Computed values

Formula & Case & Method & Remark & Binding energy (positive if bound) relative to interstitial F 8.6 Å into the In0.5Ga0.5As (Fermi level at the VBM of In0.5Ga0.5As) [eV] & Binding energy (positive if bound) relative to interstitial F 8.6 Å into the In0.5Ga0.5As (Fermi level at mid-gap of In0.5Ga0.5As) [eV] \\
\hline
an As dangling bond (backed by one Al, one Ga and one In) with added F near the interface of Al2O3 on As-terminated In0.5Ga0.5As(001) & 0.8 Å into the In0.5Ga0.5As from interface 2, the lower As-terminated (001) face of In0.5Ga0.5As against Al2O3 & HSE06 hybrid DFT & one site in one model; the defect moves or rebonds away from this site; the site was built around H, so may be tight; a lower structure may be missing; the passivant doesn't stay bonded at the defect; not checked against measurements & 0.82 & 1.21 \\